Simulation summary

Formula & Symmetry & Functional & a-axis lattice thermal conductivity at 300 K (r2SCAN, phonon BTE) [W/m-K] & Phonon thermal conductivity along b at 300 K from r²SCAN Boltzmann transport calculations [W/m-K] & c-axis lattice thermal conductivity at 300 K from the Boltzmann transport equation with r2SCAN [W/m-K] & MFP below which phonons contribute 50% of κ_lat at 300 K (r²SCAN, BTE) [nm] & r2SCAN-BTE orientationally averaged lattice thermal conductivity at 300 K in the isotopically pure limit [W/m-K] & 4ph share of heat-carrying phonon scattering at T = 300 K in r2SCAN [%] \\
\hline
orthorhombic MgSiAsP & I212121, orthorhombic & r²SCAN & 17.45 & 19.06 & 16.44 & 199.8 & 17.91 & 7.1 \\